cubic CsPbBr3 in Pm-3m by r²SCAN → average electron effective mass 0.23 m_0
GaAlBi2 in P3m1 by GGA-PBEsol → elastic constant C33 87.87 GPa, elastic constant C44 17.46 GPa, Poisson's ratio from the Hill-averaged bulk and shear moduli 0.284, longitudinal sound velocity vl (polycrystalline) 3.259 km/s, transverse acoustic velocity vT in polycrystalline form 1.789 km/s, θD from the mean sound velocity 187.3 K